Simulation summary

Compound & Case & Functional & Remark & Position of the +2/+1 level above the valence-band top of orthorhombic HfO2 [eV] \\
\hline
O vacancy close to the o-HfO2(100)/a-SiO2 heterointerface & 0.7 Å from interface 1, on the orthorhombic HfO2 side & HISS & one site in one model; a lower state of another sort isn't counted; the same calculation in HSE06 missed its lab check & 5.06 \\